Crystal & Symmetry & Case & Method & Remark & Formation energy [eV] \\
\hline
titanium vanadium antimonide Ti$_6$VSb$_2$ & P$\bar{6}$2m, hexagonal & neutral antisite vanadium on the antimony sublattice, 27-atom cell, from the pure elements & PET-MAD-S 1.6 (machine-learned potential) & - & 2.89 \\
MoSSe & Pmma & neutral S-on-Se antisite, 24-atom cell, from the pure elements & HSE06+D3(BJ) & doubtful: it includes the strain energy of another functional's geometry & -0.34 \\
Mg$_2$Sc$_3$Ni$_3$ intermetallic & P6$_3$/mcm, hexagonal & neutral magnesium vacancy defect, 32-atom cell, from the pure elements & DFT (PBEsol) & - & 1.51 \\
barium palladium arsenide Ba$_2$Pd$_3$As$_3$ & Immm, orthorhombic & neutral arsenic vacancy defect (3-fold site), 32-atom cell, from the pure elements & DFT (PBEsol) & - & 2.01 \\
BaSi2 & P6/mmm & neutral Zn interstitial, 36-atom cell, Ba-rich & r2SCAN meta-GGA & - & 2.64 \\
tantalum niobium phosphide TaNb$_2$P$_3$ & Cm, monoclinic & neutral niobium vacancy defect (site 4 of 4), 48-atom cell, from the pure elements & HSE06 hybrid DFT & doubtful: it includes the strain energy of another functional's geometry & 5.26 \\
As$_2$Ga$_6$NP$_3$ & Pm, monoclinic & neutral antisite gallium on the phosphorus sublattice (site 3 of 3), 24-atom cell, from the pure elements & PET-OMAD-S (machine-learned potential) & - & 2.13 \\
zirconium niobium nitride ZrNb$_2$N$_3$ & P$\bar{6}$m2, hexagonal & neutral antisite niobium on the zirconium sublattice, 48-atom cell, from the pure elements & MACE-MPA-0 (machine-learned potential) & - & 1.22 \\